Calculated properties

formula	space group	theory	result	expt.
tetragonal Zn$_4$Pt$_5$Nb	No. 123	DFT-r2SCAN	Nb 4d PDOS per atom integrated over occupied states 4.2; barycentre of the filled part of the Nb 4d band referenced to the Fermi energy -2.76 eV; Pt 5d PDOS per atom integrated over occupied states 9.2; barycentre of the filled part of the Pt 5d band referenced to the Fermi energy -3.63 eV; Zn 3d PDOS per atom integrated over occupied states 10; barycentre of the filled part of the Zn 3d band referenced to the Fermi energy -7.48 eV	-
tetragonal Rh$_5$TiY$_2$B$_2$	No. 127	DFT-r2SCAN	B 2p PDOS per atom integrated over occupied states 2.4; barycentre of the filled part of the B 2p band referenced to the Fermi energy -4.29 eV	-
cubic GaTlFr$_2$F$_6$	No. 225	DFT-r2SCAN	mean Bader basin volume V$_{Bader}$ of Fr 37.4 Å³; mean Bader basin volume V$_{Bader}$ of Tl 26.8 Å³; mean Bader basin volume V$_{Bader}$ of Ga 6.5 Å³; mean Bader basin volume V$_{Bader}$ of F 14.9 Å³	-
Rb3Y(BO3)2	P-3m1	DFT-r2SCAN	distance between the nearest boron and oxygen atoms 1.39 angstrom; distance between the nearest yttrium and oxygen atoms 2.28 angstrom; distance between the nearest rubidium and oxygen atoms 2.85 angstrom	-
monoclinic Os$_3$Sn$_{15}$O$_{14}$	No. 8	DFT-r2SCAN	E$_{hull}$ 0.0 meV/atom; E$_{coh}$ 4.79 eV/atom; density ρ 7.80 g/cm3; ΔE$_f$ with SOC -1.242 eV/atom	-
orthorhombic TiHfP	No. 62	DFT-r2SCAN	E$_{form}$ -1.2 eV/atom	-
tetragonal InZnBa$_4$	No. 123	r2SCAN+rVV10	magnetic moment per atom 0.0 μB/atom	-
orthorhombic Yb$_2$LiF$_7$	No. 35	r2SCAN shifted to the HSE06 gap	optical absorption edge at 1 μm⁻¹ (direct transitions only) 6.67 eV; calculated blueshift of the absorption onset from the bandgap 0.11 eV; optical absorption edge at 10 μm⁻¹ (direct transitions only) 6.67 eV; α$_{direct}$ at λ = 589 nm 0.00 per μm; photovoltaic efficiency limit of a 0.5 μm film from direct optical transitions 0.0 %	-
trigonal CaSb$_4$Te$_7$	No. 164	r2SCAN+rVV10	E$_{form}$ -0.4 eV/atom	-
tetragonal NpRhAlO$_6$	No. 102	r2SCAN+U	mean Bader basin volume V$_{Bader}$ of Al 3.3 Å³; mean Bader basin volume V$_{Bader}$ of Rh 11.6 Å³; mean Bader basin volume V$_{Bader}$ of Np 13.8 Å³; mean Bader basin volume V$_{Bader}$ of O 11.9 Å³	-
SrCuSi4O10	P4/ncc	r2SCAN shifted to the HSE06 gap	long-wavelength refractive index 1.56; electronic part of the relative permittivity (ε$_{el}$) 2.44; n(589 nm) 1.57; Δn(λ → ∞) 0.025; double refraction for 589 nm light 0.028; Abbe number 75	refractive index = 1.588 (at 589 nm, least principal value)
orthorhombic InRh$_8$Sb$_2$	No. 71	DFT-r2SCAN	450 nm reflectance 63 %; 550 nm reflectance 63 %; 633 nm reflectance 66 %; 650 nm reflectance 67 %	-